β-PdCu by DFT-PBEsol → mean Fermi velocity 3.686 10⁵ m/s, Drude plasma energy (mean over directions) 5.974 eV, resistivity times mean free path, ρλ (mean over directions) 8.475 10⁻¹⁶ Ω m²
cubic Na₃SbSe₄, under biaxial strain of +0.5% in the (001) plane by DFT-PBEsol → lowest optical phonon at the zone centre (negative if imaginary) 58.39 cm⁻¹
RbO₃Br in No. 160, under biaxial strain of +1% in the (0001) plane by BLYP (remark: doubtful: it relaxed to a cell whose proportions differ from the given one's by over 8%) → energy relative to the unstrained cell 0.413 meV/atom, mean in-plane stress, positive in tension 0.311 GPa
Pd in Fm-3m, -3% biaxial strain in the (001) plane, other dimensions held by DFT-r2SCAN → phonon-limited resistivity at 300 K 7.5 μΩ cm; vs experiment: unstrained Pd (Fm-3m): resistivity = 10.8 μΩ cm (293 K)